Relaxed structures from a DFT study of the Σ9 (552)/(-1-12)[1-10] asymmetric tilt grain boundary in fcc Ir

They can include metastable forms and reference structures, such as a clean host or a free molecule. Learned potentials proposed many of the starting structures, and made any amorphous part.

The cleaved cell (Ir18), relaxed in r2SCAN:
18
Lattice="2.7188 0 0 0 6.6597 0 0 0 27.1274" pbc="T T F"
Ir 1.356 4.354 7.051
Ir 2.716 2.217 7.759
Ir 1.356 0.015 8.399
Ir 2.716 4.46 9.269
Ir 1.356 2.205 10.067
Ir 2.716 0 10.79
Ir 1.356 4.455 11.604
Ir 2.716 2.233 12.386
Ir 1.356 0.002 13.143
Ir 2.716 4.442 13.985
Ir 1.356 2.211 14.741
Ir 2.716 6.649 15.524
Ir 1.356 4.444 16.338
Ir 2.716 2.239 17.06
Ir 1.356 6.644 17.858
Ir 2.716 4.429 18.728
Ir 1.356 2.227 19.369
Ir 2.716 0.09 20.077
